cleavage of chlorine from surface-bound SiCl2F2, with SiClF2 and Cl both staying adsorbed, on TaSi2(10-12) terminated by silicon | harmonic transition-state theory on rev-vdW-DF2 (remark: this method missed its lab check on barriers) | log10 of the forward rate constant in s⁻¹ (200 °C): 5.4 | log10 of the forward rate constant in s⁻¹ (300 °C): 6.5 | log10 of the forward rate constant in s⁻¹ (400 °C): 7.4 | log10 of the backward rate constant in s⁻¹ (300 °C, per site at unit coverages): -1.3 | log10 of the reaction probability per collision from the gas (300 °C): -7.0
aqueous conversion of [Ni(C2H3O2)(OH)(H2O)4] (octahedral, triplet, ligand bound by 1 carboxyl O) to [Ni(C2H3O2)(OH)(H2O)3] (square pyramidal, triplet, ligand bound by 1 carboxyl O), balanced by liquid water; ligand, in any protonation state: acetate | PBE0-D3(BJ)/SMD//B3LYP-D4 with no outer waters (remark: not checked against measurements) | standard Gibbs energy change at 25 °C: 5.6 kJ/mol
H-free a-SiO_xC_y with 9 at.% C (cell composition Si42C10O64), reaction Si-C + H2 → Si-H + H-C of one molecule with one Si-C bond, single site chosen for low TS energy, bond length: 2.05 Å, attacked Si coordination: 2 O + 2 C, leaving C coordination: 4 Si, angles to the bond at that C: 100°, 101°, 113° | r²SCAN+rVV10 (remark: the glass is a bond-switching model; other bonds change too) | zero-point correction to the transition-state energy (relative to the free gas and the empty glass): 0.16 eV
reaction Mo((CH3)3CN)2Cl2* + Zn* → Mo((CH3)3CN)2Cl* + ZnCl* on Mo(110) | RPBE//rev-vdW-DF2 (remark: this method puts whole depositions too far uphill) | reaction energy (each species adsorbed separately): 0.41 eV
amorphous In2O3 (a-In2O3), O atom (of a hydroxyl; neighbours In at 2.24 Å (which has 6 O), In at 2.27 Å (6 O); H at 0.985 Å; 0.99 Å from the defect) at interstitial H (charge -1; as a hydroxyl; nearest metals In at 2.6 Å, In at 2.7 Å, In at 3.0 Å, In at 3.1 Å and In at 3.2 Å) | HSE06 on r²SCAN geometries (remark: such values missed their lab check; a learned potential made the glass; it may ionize in a larger cell; metals trap two of the electrons, and in HSE06 such forms are almost never as stable as charge +1; includes a lasting rearrangement of the glass) | quadrupole coupling C_Q of ¹⁷O: -5.22 MHz | field-gradient asymmetry η: 0.55
bond-scission step acac(ad) → CH3C(O)CC(CH3)O(ad) + H(ad) on the Ir(111) facet, acac: acetylacetonate | optB88-vdW//rev-vdW-DF2 (remark: not checked against measurements) | reaction energy (each species adsorbed separately): -0.36 eV
NH2 adsorbed on Rh(111) precovered with 4.0 NH per nm², 1.01 nm² cell | r²SCAN+rVV10//rev-vdW-DF2 (remark: the same calculation in rev-vdW-DF2 missed its lab check on clean surfaces; the slab's lower magnetic state isn't used) | formation energy (against NH3(g) and H2(g)): -0.35 eV | change in adsorption energy from the clean surface (positive if weaker): 0.22 eV
the gas-phase dissociative ionization e⁻ + W(OMe)3 → W(OMe)2⁺ + OCH3 + 2 e⁻ | B2GP-PLYP-D3(BJ)//ωB97X-D3(BJ) (remark: not checked against measurements) | thermochemical threshold energy at 0 K: 10.19 eV
Ru (No. 194), (0 1 -1 12)-oriented surface, non-reconstructed, misoriented from the (0001) plane | r²SCAN+rVV10 on rescaled PBEsol geometries (remark: not checked against measurements) | work function: 4.91 eV
wurtzite ZnO (P63mc), Li on Zn's site, with the pure elements as reservoirs | r²SCAN with HSE06 band edges (remark: not checked against measurements) | formation energy with Fermi level in mid gap: 0.53 eV | most stable charge with Fermi level in mid gap: -1 e
wurtzite Al0.67Sc0.33N with La on 16.7% of the cation sites, stress-free, one quasi-random Al24Sc16La8N48 cell | HSE06 on r²SCAN+rVV10 geometries (remark: this method missed its lab check) | calculated band gap (counting any defect levels): 3.24 eV
GaN (gallium nitride) (No. 186), sodium on the gallium sublattice at a threading mixed dislocation with b = 1/3⟨11-23⟩, b = 1/3⟨11-23⟩, line direction [0001], slip plane (1-100), lowest-energy core found, one defect every 10.4 Å along the line | r²SCAN (remark: this method missed its lab check in Si; may not be converged with the cell's size; the clean core glided as it trapped holes) | binding energy to the dislocation (positive if they attract, Fermi level 0.5 eV above the valence band): 4.11 eV | binding energy to the dislocation (positive if they attract, Fermi level 1.99 eV above the valence band): 2.41 eV